DFT results

compound & space group & functional & remark & energy of mixing from BaO and BaTe in the Fm-3m structure [meV/atom] \\
\hline
Ba2 O1 Te1 & P4/mmm & PBEsol+D3(BJ) & doubtful: it includes the strain energy of another functional's geometry & 545.1 \\